compound & symmetry & functional & elastic modulus [GPa] \\
\hline
CuNb$_3$O$_8$ & P-1 & r2SCAN & 129 \\
MgZnAl2Sb2Te2 & P21 & r2SCAN & 62 \\
(PH4)Cl·3HF & P1 & r²SCAN+rVV10 & 13 \\
Si$_4$B$_{30}$As$_4$P & P-1 & r²SCAN+rVV10 & 324 \\
ordered Ga$_{0.2}$Al$_{0.8}$As & R3m & r2SCAN & 112 \\
Li$_2$MgSe$_2$ & R3m & r²SCAN+rVV10 & 42 \\
Cd$_2$In$_6$Sn$_2$AsP$_9$ & C2 & r²SCAN+rVV10 & 83 \\
HfSn2S4 & Pnma & r²SCAN+rVV10 & 56 \\
CuAl2Si2As5 & C2 & r2SCAN & 120 \\
Hf$_8$Ti$_3$Ta$_5$Al$_{12}$ & P6mm & r2SCAN & 252 \\
Sc$_{17}$CO$_6$N$_{10}$ & C2/m & r2SCAN & 371 \\
La5Rh3 & I-4 & r2SCAN & 40 \\
LiAlW$_4$Si$_7$N$_{16}$ & R3m & r2SCAN & 183 \\
pyrochlore Lu$_2$V$_2$O$_7$ & Fd-3m & r²SCAN+U & 263 \\
Cu$_{13}$Mg$_3$Co$_4$Pt$_3$Rh$_3$O$_{26}$ & R3 & r²SCAN+U & 154 \\